Computed values

HfPd2Te6 (hafnium palladium telluride) [P-3m1], I-on-Te substitution (site 2 of 3), 1 of 24 replaced | r2SCAN+D3(BJ) | D(E) averaged from about 0.4 eV below to about 0.4 eV above EF: 0.454 states/eV per atom
La3Ru2Sn7 intermetallic [P2/m], Ga-on-Sn substitution (site 2 of 4), 1 of 14 replaced | r2SCAN+SOC | D(E) averaged from about 0.4 eV below to about 0.4 eV above EF: 0.597 states/eV per atom
Ba3NiO4 (barium nickel oxide) [R-3c], B-on-Ni substitution, 1 of 4 replaced | r2SCAN+rVV10 | total spin magnetic moment of the cell: 5 μ_B | maximum spin magnetic moment on a single atom: 1.281 μ_B
TaNbSi2P2 [P4mm], As-on-P substitution (next to 4 Nb, 4 P and 1 Ta), 1 of 16 replaced | r²SCAN | D(E) averaged from about 0.4 eV below to about 0.4 eV above EF: 0.221 states/eV per atom
Mg3Y2Au4 [P-3m1], (0001) surface, 9.5 Å film | MS0 (remark: doubtful: it includes the strain energy of another functional's geometry) | E_surf: 0.79 J m-2
Ba2AuP (barium gold phosphide), thin film exposing the (110) face, ≈8-Å-thick layer with the outermost P substituted by As, indices in the ordered crystal's lattice basis | HISS | calculated VBM–CBM gap: 0.67 eV
Co2PtNi2 intermetallic, thin film exposing the (10-11) face, roughly 9 angstroms thick, using the ordered phase's crystallographic axes | TM | work function: 4.84 eV
InGa3Al2N3AsP2 [P1] | PET-OMat-S (machine-learned potential) | bulk elastic modulus: 89 GPa
YAgAl intermetallic [P-6m2] | MACE-MPA-0 (machine-learned potential) | elastic stiffness constant C44: 40.91 GPa | VRH Poisson's ratio: 0.259 | vL (polycrystal): 4.518 km/s | transverse elastic wave velocity in the polycrystal: 2.575 km/s | Debye temperature from elastic constants: 304.3 K
KMg4Sb3 (potassium magnesium antimonide) [P4/mmm], Cu-on-Mg substitution, 1 of 16 replaced | LDA (remark: doubtful) | total spin magnetic moment of the cell: 0.152 μ_B | maximum spin magnetic moment on a single atom: 0.049 μ_B
cubic spinel CuCr2O4 | r²SCAN | a-axis lattice constant: 8.296 Å [measured: a = 8.35 Å (spinel)]
HfNb3C4 (hafnium niobium carbide) [Cmmm], Ti-on-Nb substitution (site 1 of 2), 1 of 12 replaced | r²SCAN | energy of substitution: -0.74 eV